Calculated properties

Formula	Theory	Remark	Allen-Feldman thermal conductivity (100 K) [W/(m K)]	Allen-Feldman thermal conductivity (150 K) [W/(m K)]	Allen-Feldman thermal conductivity (200 K) [W/(m K)]	Allen-Feldman thermal conductivity (250 K) [W/(m K)]	Allen-Feldman thermal conductivity (400 K) [W/(m K)]	Allen-Feldman thermal conductivity (500 K) [W/(m K)]
amorphous Ge44Se11Te45	r2SCAN+rVV10	a learned potential made the glass; this method failed its lab check; its conductivities tend to be low	0.145	0.151	0.154	0.155	0.157	0.157